DFT results

Sn2S5 [#12] by GGA-PBEsol -> polycrystalline transverse sound velocity 1.774 km s⁻¹, Debye temperature ΘD from the average sound velocity 200.5 K
Mn2PtB2 [#65] by r2SCAN meta-GGA -> lowest q = 0 optical phonon frequency ν_opt (minus sign if imaginary) 144.0 cm^-1
Ag2ZnPbS4 [I-4] by GGA-PBEsol -> ΔHf -0.28 eV per atom
Ca2MgAl6C6 [P-31m] by r2SCAN meta-GGA -> ΔHf -0.34 eV per atom
Na2ScBiS4 [#10] by HSE06 hybrid DFT -> computed energy gap 2.70 eV
SrMoF6 [#149], +0.8% biaxial strain parallel to (11-20) by HSE06 hybrid DFT (remark: without LO-TO splitting) -> highest optical phonon frequency at Γ 620 cm^-1
Au2AgZn [P4/mmm] by r2SCAN meta-GGA -> DOS within ~0.2 eV of EF 0.253 states/eV per atom, mean Fermi velocity ⟨vF⟩ 12.06 10⁵ m/s, Drude ħω_p (rms average over x, y and z) 8.616 eV, bare in-plane plasma frequency ωp,ab 8.955 eV, unscreened plasma frequency along c 7.893 eV, mean ρ0 × λ over crystal directions 9.066 10⁻¹⁶ Ω m²
Mg4Pd3In [#123], at the lattice parameters of Mg4Ag3In by vdW-DF-C09 -> computed energy gap 0.00 eV